Relaxed structures from a DFT study of Mg on Al's site next to Y on Al's site in AlN (P63mc)

They can include metastable forms, forms that only their symmetry keeps from distorting, and reference structures, such as a clean host or a free molecule. Many lattices were held, and may come from another functional. Learned potentials proposed many of the starting structures, and made any amorphous part.

A supercell with the defect (78 Al, 1 Mg, 80 N and 1 Y atoms, charge -1), relaxed in r2SCAN:
160
Lattice="-12.4285 0 0 6.2142 -5.3817 9.9579 -1.5536 13.4542 0" pbc="T T T"
Al -9.323 1.82 0.003
Al -3.111 1.807 0.002
Al -10.871 4.481 0.002
Al -1.56 4.492 0.002
Al -9.316 7.164 0.006
Al -6.214 7.181 0.003
Al -3.124 7.154 0.001
Al -6.227 12.557 0.003
N -1.807 -0.741 1.801
N -1.549 9.554 1.796
N -7.72 -0.896 1.899
N -4.71 -0.889 1.898
N -10.652 -0.764 1.945
N -9.284 1.849 1.906
N -6.219 1.802 1.897
N -3.146 1.849 1.898
N -0.005 1.794 1.905
N -10.865 4.471 1.905
N -7.755 4.507 1.902
N -4.682 4.486 1.898
N -1.557 4.478 1.9
N -3.139 7.108 1.899
N 0.031 7.107 1.896
N -9.316 7.168 1.907
N -6.215 7.184 1.902
N -10.877 9.858 1.906
N -7.766 9.861 1.904
N -4.649 9.873 1.899
Y -1.566 11.646 2.374
Al -7.767 0.895 2.479
Al -4.672 0.906 2.481
Al -10.824 0.952 2.498
Al -1.606 0.959 2.481
Al -9.299 3.61 2.496
Al -6.222 3.585 2.489
Al -3.124 3.615 2.488
Al 0 3.587 2.487
Al -10.855 6.252 2.497
Al -7.76 6.289 2.499
Al -4.687 6.261 2.499
Al -1.552 6.265 2.482
Al -3.125 8.887 2.477
Al 0.026 8.888 2.478
Al -9.321 8.963 2.49
Al -6.21 8.971 2.493
Al -10.812 11.676 2.498
Al -7.77 11.656 2.496
Al -4.728 11.686 2.481
N -9.301 -1.801 4.411
N -6.208 -1.795 4.393
N -3.106 -1.787 4.384
N -7.766 0.894 4.387
N -4.66 0.898 4.386
N -1.558 0.903 4.389
N 1.557 0.922 4.411
N -9.313 3.6 4.398
N -6.219 3.587 4.39
N -3.109 3.595 4.386
N -0.003 3.592 4.388
N -7.762 6.284 4.4
N -4.672 6.279 4.399
N -1.554 6.277 4.381
N 1.56 6.276 4.396
N -9.32 8.964 4.391
N -6.209 8.968 4.394
N -3.103 8.965 4.377
N -0.001 8.964 4.384
N -0.003 -1.796 4.597
Al -7.759 -0.897 4.988
Al -4.66 -0.896 4.983
Al -1.568 -0.883 5.029
Al 1.577 -0.883 5.002
Al -9.313 1.8 4.981
Al -6.216 1.79 4.974
Al -3.111 1.8 4.979
Al -0.002 1.798 4.982
Al -7.763 4.493 4.993
Al -4.664 4.482 4.977
Al -1.556 4.487 4.978
Al 1.553 4.481 4.977
Al -9.316 7.174 4.991
Al -6.217 7.178 5.014
Al -3.108 7.172 4.974
Al -0.001 7.171 4.976
Al -1.553 9.844 5.03
Al -7.767 9.868 4.975
Al -4.651 9.871 4.972
Al 1.553 9.864 4.979
N -6.221 -3.577 6.858
N -3.091 -3.578 6.861
N 0 -3.613 6.916
N 3.099 -3.588 6.877
N -7.762 -0.894 6.885
N -4.659 -0.899 6.88
N -1.57 -0.88 6.914
N 1.572 -0.885 6.902
N -6.212 1.783 6.87
N -3.108 1.795 6.877
N -0.004 1.797 6.883
N 3.112 1.79 6.875
N -7.767 4.482 6.892
N -4.657 4.47 6.857
N -1.556 4.484 6.877
N 1.547 4.479 6.868
N -9.324 7.175 6.89
N -6.22 7.175 6.923
N -3.1 7.178 6.859
N -0.004 7.174 6.867
Al 0.002 -1.794 7.442
Al -6.213 -1.793 7.475
Al -3.109 -1.794 7.486
Al 3.112 -1.792 7.473
Al -7.767 0.897 7.471
Al -4.657 0.894 7.469
Al -1.557 0.907 7.484
Al 1.554 0.901 7.471
Al -6.202 3.579 7.455
Al -3.109 3.587 7.474
Al -0.004 3.589 7.471
Al 3.097 3.579 7.457
Al -7.783 6.27 7.536
Al -4.638 6.261 7.473
Al -1.557 6.28 7.469
Al 1.541 6.273 7.455
Al -6.212 9.003 7.474
Al -3.116 8.959 7.483
Al 0.004 8.96 7.482
Al 3.109 8.982 7.456
N 4.654 -4.45 9.34
N -4.658 -4.319 9.314
N 3.065 3.542 9.339
N -6.189 3.56 9.339
N -4.527 6.195 9.312
N 1.505 6.268 9.337
N -1.559 -4.489 9.378
N 1.556 -4.484 9.377
N -6.227 -1.763 9.372
N -3.09 -1.764 9.376
N -0.001 -1.796 9.358
N 3.103 -1.784 9.37
N -4.652 0.889 9.366
N -1.545 0.904 9.377
N 1.54 0.89 9.367
N 4.657 0.902 9.371
N -3.09 3.559 9.372
N -0.003 3.587 9.369
N 4.54 6.206 9.434
N -1.536 6.274 9.36
Al -6.209 -3.568 9.949
Al 4.644 4.393 9.901
Al -4.644 4.477 9.948
Al 1.552 4.486 9.945
Mg -6.154 7.214 9.885
Al 3.028 7.206 9.904
Al -0.007 -3.587 9.953
Al -1.541 -0.888 9.956
Al 1.543 -0.9 9.952
Al -6.205 1.779 9.956
Al -1.555 4.485 9.955
Al -3.095 7.157 9.956
